We ran HSE06 on Ag4Cd2SiGeS8 in Pm (+2% biaxial strain in the (001) plane, other dimensions held) and found that its calculated smallest direct gap is 1.953 eV, its energy relative to the unstrained cell is 6.840 meV/atom and its mean in-plane stress, positive in tension is 2.372 GPa.
We ran r²SCAN on Co2 Si2 Y1 in I4/mmm (at 10 gigapascals) and found that its density of states within about 0.2 eV of the Fermi level is 0.441 states/eV per atom.
We ran r²SCAN on As2 Ge1 Ti4 Zr2 in Amm2 and found that its lattice constant a is 3.694 Å, its lattice constant b is 12.30 Å, its lattice constant c is 7.029 Å, its density is 6.201 g/cm³, its mean distance to the nearest neighbour is 2.650 Å and its shortest distance from Ge to its first shell of neighbours is 2.508 Å.
When Ni4 Pd1 Pt1 Ru2 in Pmm2 is calculated with r²SCAN, the lattice constant a is 3.682 Å, the lattice constant b is 3.745 Å, the lattice constant c is 7.256 Å, the density is 12.26 g/cm³, the mean distance to the nearest neighbour is 2.536 Å and the shortest distance from Ni to its first shell of neighbours is 2.483 Å.